DFT results

## H/Si(001)-(2×1) surface, reaction GeH3SiH3(g) + H* → GeH3* + SiH4(g) (exchange with a surface group; the molecule's Ge atom gives one of its own H atoms to the leaving group, and takes the surface's) at a surface Si atom, 2.36 nm² cell
HSE06-D3(BJ)//r2SCAN+rVV10 results
remark: not checked against measurements
energy barrier relative to the adsorbed reactants: 1.66 eV
relative energy of the TS (separated reactants = 0): 1.13 eV
reverse barrier from the adsorbed products: 1.74 eV
overall Ea (max. rise from any state to a later state, incl. desorption): 1.66 eV

## fluorinated m-HfO2(-111) with 18.3 F/nm², etch step HBr(g) → Br (on 1 Hf) + H (on 1 O), with the surface's Hf-F and Hf-F formed, and O-Hf and Hf-F parted (HBr splitting its H-Br bond, starting over Hf and O), 1.31 nm² cell
ωB97M-V//r2SCAN+rVV10 results
remark: not checked against measurements; a higher saddle may lie on the way; the saddle covers only a later part of the step; the surface is metastable, as it has a lower form
activation barrier relative to the adsorbed state: 1.12 eV
transition-state energy vs. reactants at infinite separation: 0.76 eV
max_(i<j) (Ej − Ei) along the reaction path: 1.12 eV